Calculations on FePt3Zn in C2/c, no. 15 with r2SCAN yield a volume of 14.4 Å³ per atom. Calculations on C20H34N6NiO4 in P-1, no. 2 with r2SCAN+rVV10 yield a theoretical least direct gap of 1.50 eV. With r2SCAN, we obtain for B2NiRuSr in I-4m2, no. 119 a bulk modulus of 101 GPa. With r2SCAN shifted to the HSE06 gap + spin-orbit coupling, we obtain for Cs3K2AuBi2 in R-3m a refractive index at 589 nm (across c) of 3.07 and a refractive index at 589 nm (along c) of 4.01. Calculations on rocksalt tin monotelluride in Fm-3m, no. 225 with r2SCAN+rVV10 yield a states at the Fermi level of 0.002 per eV per atom. With r2SCAN, we obtain for B2NiRu2 in P4/mbm, no. 127 a unscreened plasma energy of free electrons of 3.89 eV, a least unscreened plasma energy over polarisations of 3.79 eV, a plasmonic quality −ε1/ε2 at 633 nm of 0.27, a sunlight absorbed by an opaque piece of 35 %, a daylight through a 10 nm film of 14 % and a width of hyperbolic range of 0.00 eV. With r2SCAN, we obtain for the 99Ru Mössbauer spectrum of Nb3O24P6Ru in R3, no. 146 an isomer shift against Ru metal (Ru) of -0.65 mm/s, a quadrupole coupling (Ru) of 1.50 mm/s, a field gradient Vzz (Ru) of 19.4 ×10²¹ V/m² and a field gradient's asymmetry (Ru) of 0.00. With HSE06, we obtain for BaCdO8S2 in C2/m, no. 12 a theoretical band gap of 6.35 eV. With r2SCAN+U, we obtain for GaMoO2 in P2/c, no. 13 a nearest neighbours (Ga–O) of 2.05 Å and a nearest neighbours (Mo–O) of 2.12 Å. With r2SCAN, we obtain for Ra3UO6 in P21/c an electrons per atom (filled shells, U 6d) of 1.8, a band centre from the valence band top (filled shells, U 6d) of -2.72 eV, an electrons per atom (filled shells, U 5f) of 2.5, a band centre from the valence band top (filled shells, U 5f) of -1.57 eV, an electrons per atom (filled shells, O 2p) of 5.0 and a band centre from the valence band top (filled shells, O 2p) of -1.62 eV. With r2SCAN, we obtain for GeP3S4Y8 in R-3m, no. 166 an interband ε2 (3 eV) of 6.5 and an interband ε2 (5 eV) of 6.9. With r2SCAN + spin-orbit coupling, we obtain for As4MnNi in P2/m, no. 10 a magnetic anisotropy constant of 0.12 MJ/m³ and a magnetic anisotropy energy of 0.076 meV per magnetic atom. With HSE06, we obtain for F8NpRb2 in I4/mmm, no. 139 a theoretical least direct gap of 3.27 eV. Calculations on CaIrLa in Pnma, no. 62 with r2SCAN yield a colour CIELAB (L*) of 72, a colour CIELAB (a*) of -5, a colour CIELAB (b*) of -1 and a colour CIELAB (C*) of 5. With r2SCAN+rVV10, we obtain for C12H20ClN5 in P-1, no. 2 a volume of 8.5 Å³ per atom. With r2SCAN+rVV10, we obtain for AsNSr3 in Pnma, no. 62 an elastic constant (C11) of 85.4 GPa, an elastic constant (C12) of 25.6 GPa, an elastic constant (C13) of 36.8 GPa, an elastic constant (C22) of 105 GPa, an elastic constant (C23) of 34.2 GPa and an elastic constant (C33) of 90.7 GPa. With HSE06, we obtain for Ba2O6PdPo in Fm-3m, no. 225 a theoretical band gap of 0.72 eV. With r2SCAN+U shifted to the HSE06 gap, we obtain for α-ferrous molybdate a theoretical onset above band gap of 0.15 eV, an onset of direct absorption at 10 per μm of 2.23 eV, a direct absorption at 589 nm of 1.3 per μm and an efficiency of an ideal solar cell 0.5 μm thick by direct absorption of 20.2 %. Calculations on Ge2RhY2 in P4/mbm, no. 127 with r2SCAN yield a field gradient Vzz (Y) of 1.82 ×10²¹ V/m², a field gradient's asymmetry (Y) of 0.92, a field gradient Vzz (Rh) of -4.46 ×10²¹ V/m², a field gradient's asymmetry (Rh) of 0.00, a field gradient Vzz (Ge) of -9.57 ×10²¹ V/m² and a field gradient's asymmetry (Ge) of 0.87. Calculations on CsSmCdSe3 in Cmcm with r2SCAN+rVV10 yield a mean Bader charge (Cs) of 0.81 e, a mean Bader charge (Sm) of 1.88 e, a mean Bader charge (Cd) of 0.65 e and a mean Bader charge (Se) of -1.11 e. Calculations on B2BaPt7Sr2 in R-3m, no. 166 with r2SCAN yield a plasma frequency of 3.06 eV, a rms Fermi velocity of 5.46 ×10⁵ m/s, a resistivity times mean free path of 30.0 ×10⁻¹⁶ Ω m², a lowest plasma frequency of 2.57 eV, a highest plasma frequency of 3.85 eV and a resistivity times mean free path along best axis of 20.8 ×10⁻¹⁶ Ω m². Calculations on titanium(III) oxyfluoride (TiOF) in P2/m, no. 10 with r2SCAN+U yield an elastic constant (C44) of 45.0 GPa, an elastic constant (C55) of 49.1 GPa, an elastic constant (C66) of 53.6 GPa, an elastic constant (C15) of 2.1 GPa, an elastic constant (C25) of -0.1 GPa and an elastic constant (C35) of -11.9 GPa. With r2SCAN, we obtain for B2Na2O10TeTm2 in P21/c, no. 14 a hole mass (at 3° from a) of 5.6 m_e, a hole mass (along b) of 32 m_e and a hole mass (at 3° from the normal to the ab plane) of 47 m_e. With r2SCAN, we obtain for Au2Pd6Sb in C2/m, no. 12 a permittivity at 633 nm (ε1) of -12 and a permittivity at 633 nm (ε2) of 20.